Simulation summary

B$_{2}$CaLaPt$_{8}$ (space group P6/mmm, no. 191) by r2SCAN → worst-axis resistivity scaling figure of merit ρ$_{0}$ × λ 22.8 ×10⁻¹⁶ Ω m²
Pd2CrSe6 (space group C2/m) by r²SCAN+rVV10 → mean Pd Bader volume 15.4 Å3, mean Cr Bader volume 10.5 Å3, mean Se Bader volume 25.3 Å3
GaAlO3 (space group Pna21) by r2SCAN → effective mass of electrons 0.36 m_0
Ag$_{3}$Pd$_{2}$Y$_{2}$ (space group C2/m, no. 12) by r2SCAN → mean Y Bader volume 15.9 Å3, mean Pd Bader volume 23.6 Å3, mean Ag Bader volume 20.9 Å3
CrCuFeO$_{4}$ (space group P4$_{1}$22, no. 91) by r²SCAN+U → magnetic moment at the Cu site -0.62 Bohr magnetons, magnetic moment at the Fe site 3.70 Bohr magnetons, magnetic moment at the Cr site -2.33 Bohr magnetons
Pb2PtPuO6 (space group C2/m) by r²SCAN+U → Pu–O nearest-neighbor distance 1.88 angstrom, Pt–O nearest-neighbor distance 1.98 angstrom, Pb–O nearest-neighbor distance 2.40 angstrom
B$_{4}$ErRe (space group Pbam, no. 55) by r2SCAN (remark: 4f levels left out) → theoretical band gap with SOC 0.00 eV
La4NiAg3 (space group Pmm2) by r2SCAN → per-atom electron population of the occupied Ag(4d) states 9.7, normalized first moment of the occupied Ag 4d projected density of states about E$_{F}$ -5.30 eV
Ta$_{4}$V$_{9}$ (space group R-3m, no. 166) by r2SCAN → density of states at the Fermi level with spin-orbit coupling 0.99 per eV per atom, E$_{coh}$ (SOC) 5.58 eV/atom
BaCuAsS4 (space group I-4) by r2SCAN → r2SCAN-calculated gap in the absence of spin-orbit effects 1.28 eV
Li2MgPd4Al (space group R-3m) by r2SCAN → orbital-resolved DOS at E$_{F}$ for Pd 4d (eV⁻¹ per Pd atom) 0.21, orbital-resolved DOS at E$_{F}$ for Al 3p (eV⁻¹ per Al atom) 0.58
Zr2TeSe3 (space group C2/m) by r²SCAN+rVV10 → C$_{11}$ 36.8 GPa, C$_{12}$ 8.5 GPa, C$_{13}$ 23.2 GPa, C$_{22}$ 103 GPa, C$_{23}$ 22.1 GPa, C$_{33}$ 72.3 GPa
In$_{2}$PdPt$_{2}$Ti$_{3}$Zn (space group Amm2, no. 38) by r2SCAN → mean Ti Bader volume 11.0 Å3, mean Pd Bader volume 19.1 Å3, mean Pt Bader volume 23.2 Å3, mean Zn Bader volume 13.9 Å3, mean In Bader volume 18.5 Å3
OPRhY (space group P4/nmm, no. 129) by r2SCAN → avg. Bader charge (Y) 2.14 e, avg. Bader charge (Rh) -0.26 e, avg. Bader charge (P) -0.46 e, avg. Bader charge (O) -1.42 e
Ni$_{3}$Si (space group I4/mmm, no. 139) by r2SCAN → unscreened plasma frequency 5.31 eV, RMS Fermi velocity 4.78 ×10⁵ m/s, ρλ 8.64 ×10⁻¹⁶ Ω m², minimum plasma energy ħω_p 4.36 eV, maximum plasma frequency 6.82 eV, best-axis ρλ 5.27 ×10⁻¹⁶ Ω m²
NbTi$_{3}$ (space group Amm2, no. 38) by r2SCAN → principal EFG component V$_{zz}$ at the Nb site 7.87 ×10²¹ V/m², Nb quadrupolar asymmetry parameter η$_{Q}$ 0.68, magnitude of C$_{Q}$(Nb) 60.9 MHz, highest nuclear quadrupole resonance frequency of niobium 9.77 MHz
H$_{4}$Li$_{2}$Mg (space group Pbam, no. 55) by r2SCAN → formation enthalpy -0.36 eV/atom
Al$_{2}$Zn$_{15}$Zr$_{2}$ (space group R-3m, no. 166) by r2SCAN → absorption cross section per particle volume (C$_{abs}$/V) for a small sphere immersed in water, 400 to 700 nm 7.9 μm²/μm³, absorption cross section per particle volume (C$_{abs}$/V) for a small sphere immersed in water, 700 to 1350 nm 3.7 μm²/μm³
BaCl$_{9}$Cs$_{3}$Sr$_{2}$ (space group P-3m1, no. 164) by r2SCAN → r2SCAN-calculated gap in the absence of spin-orbit effects 5.63 eV
Ir$_{4}$Pt$_{2}$Rh$_{3}$ (space group C2/m, no. 12) by r2SCAN → worst-axis resistivity scaling figure of merit ρ$_{0}$ × λ 6.53 ×10⁻¹⁶ Ω m²
Ga$_{2}$STe$_{2}$ (space group Cc, no. 9) by r²SCAN+rVV10 → atomic volume 28.7 A^3/atom
ZrRuAl2 (space group P4/mmm) by r2SCAN → orbital-resolved DOS at E$_{F}$ for Zr 4d (eV⁻¹ per Zr atom) 1.43, orbital-resolved DOS at E$_{F}$ for Ru 4d (eV⁻¹ per Ru atom) 0.71, orbital-resolved DOS at E$_{F}$ for Al 3p (eV⁻¹ per Al atom) 0.21
NaLi2YSb2 (space group P-3m1) by r²SCAN + SOC → r2SCAN band gap with spin-orbit coupling 0.09 eV
Bi$_{2}$S$_{6}$Sn$_{3}$ (space group C2/m, no. 12) by r²SCAN+rVV10 → theoretical E$_{g}$ 0.23 eV